DFT results

tetragonal MoFeRhNi(100) (space group I-4m2), film thickness 9.1 Å / DFT (PBEsol) / work function 4.7 eV